DFT results

| Formula | Space group | Method | Electron band mass [m_0] |
|---|---|---|---|
| Sn(SO4)2 | C2/m | r2SCAN+rVV10 | 0.80 |
| monoclinic Na₃Ca₂RhO₆ (sodium calcium rhodium oxide) | C2/m, no. 12 | DFT (r2SCAN) | 13.00 |
| K2OsCl4F2 | I4/mmm | r2SCAN+rVV10 | 31.00 |
| orthorhombic potassium tin tribromide | Cmcm, no. 63 | r2SCAN+rVV10 | 0.53 |